Computed values

Q: What does r²SCAN give for Ag5Au4Zn2 (P-1)?
A: The compression modulus is 122 GPa.

Task: estimate the Boltzmann equation in PET-MAD, on a structure that the potential relaxed and DFT didn't result for Y5GaTe5 (C2/m) (temperature: 300).
Answer: mean ratio of phonon linewidth to phonon frequency at 300 K from the Boltzmann equation with MLIP force constants 1.45 %, fractional contribution of the wave-like channel to κ_ph at T = 300 K from the BTE using a machine-learning potential (MLP) 4.59 %, fractional four-phonon scattering rate Γ_4/Γ_tot of heat-carrying phonons at 300 K from the Boltzmann transport equation (BTE) using an ML interatomic potential 11.6 % and Λ_50 at 300 K (phonon BTE, MLIP) 17.7 nm

Q: What does phonons alone in r²SCAN, at 300 K give for ZrNbSi (Pnma)?
A: The r2SCAN electron mean free path at 300 K is 5.6 nm.

Q: What does HSE06 give for Cu2HgSSe3Sn (Cm)?
A: The calculated E_g is 0.43 eV.

Q: What does HSE06+D3 give for Er3Ga5O12 (Ia-3d) (remark: 4f levels left out)?
A: The calculated E_g^dir is 5.47 eV and the calculated band gap with SOC is 5.46 eV.

Q: What does r²SCAN give for the (210) surface of Heusler Co2MnSb (Fm-3m)?
A: The specific surface energy is 1.82 J/m².

Q: What does r²SCAN give for Ti3PO2 (P-3m1)?
A: The crystallographic density D_x is 4.91 g/cm3, the energy above the lowest-energy combination of other phases is 359 meV/atom, the cohesive energy E_c is 5.80 eV per atom and the density of states at the Fermi level is 0.48 per eV per atom.

Task: estimate the r²SCAN with the gap of HSE06, with independent particles result for BaBiLuO6Sr (Pc).
Answer: largest principal static electronic refractive index n(0) 2.05 and Wemple–DiDomenico oscillator energy 7.8 eV

Task: estimate the HSE06 result for antiperovskite BrLi3O.
Answer: calculated E_g^dir 5.88 eV and calculated band gap with SOC 5.85 eV

Q: What does r²SCANh give for Ga2O6Sr3 (I4/mmm)?
A: The high-frequency dielectric constant is 3.61, the lowest zone-centre optical mode frequency is 87 cm-1 and the frequency of the highest optical mode at the Γ point (LO–TO splitting included) is 707 cm-1.

Task: estimate the a photodiode's simulation (drift-diffusion, with HSE06's gap and AMSET on r²SCAN's bands) result for Al2BaS2Se2 (Cccm).
Answer: bandwidth (BW) as a photodiode 3.16 GHz, product of 3 dB bandwidth and QE 3.16 GHz, photodiode saturation current density 269.1 A/cm² and QE at 213 nm 100 %

Q: What does r²SCAN, intrinsic part, bands filled at 300 K give for CrV2W (F-43m)?
A: The unconventional spin Hall conductivity (r²SCAN, spin polarisation along the spin flow) is 0 ħ/e S/cm and the spin Hall conductivity σ_SH from the r2SCAN meta-GGA is -169 ħ/e S/cm.

Q: What does r²SCAN give for tetragonal CsN3 (I4/mcm)?
A: The calculated E_g is 4.67 eV.

Task: estimate the Meep, on r²SCAN with the gap of HSE06 result for tetragonal BaMoO4.
Answer: efficiency of one zone of a flat lens at a wavelength of 532 nm 24.7 %

Task: estimate the Boltzmann equation in r²SCAN+rVV10, with Mg's mass set to 112.4 result for chalcopyrite MgSiAs2 (I-42d) (temperature: 300, mass of: Mg, mass: 112.4).
Answer: share of κ_lat due to interband phonon tunnelling at 300 K (r2SCAN, Boltzmann equation, mass substitution on one element) 1.06 %, 4-phonon to total scattering rate ratio τ_4ph⁻¹/τ_tot⁻¹ for heat-carrying modes with one element's mass rescaled (phonon BTE, r2SCAN, 300 K) 8.9 %, phonon MFP at 50% κ_L accumulation at 300 K from the r2SCAN BTE with the atomic mass of one element modified 225.8 nm, lattice thermal conductivity along the a axis at 300 K from the Boltzmann transport equation in r2SCAN with the atomic mass of one element changed 10.42 W m-1 K-1, b-direction κ_ph at 300 K from the Peierls–Boltzmann equation at the r²SCAN level, with one element assigned a different atomic mass 10.42 W m-1 K-1 and c-axis lattice thermal conductivity at 300 K from the Boltzmann transport equation in r2SCAN with the atomic mass of one element altered 9.28 W m-1 K-1

Q: What does AMSET without the carriers' screening of phonons (r²SCAN's bands fitted to HSE06's, with spin-orbit coupling) give for BaCuSiTe3 (Pc)?
A: The μ_n at 600 K from AMSET is 5 cm²/(V s), the maximum n-type power factor at 600 K (AMSET) is 4.4 μW/(cm K²), the AMSET-predicted Seebeck coefficient α at 600 K for 10¹⁹ cm⁻³ electron doping is -453 μV K⁻¹, the ZT at optimal n-type doping (T = 600 K, assumed κ_L) is 0.25, the second-best-axis μ_n at 600 K computed with AMSET is 3 cm²/(V s) and the 1/τ_POP (electrons, pure crystal, 600 K) is 282.7 per ps.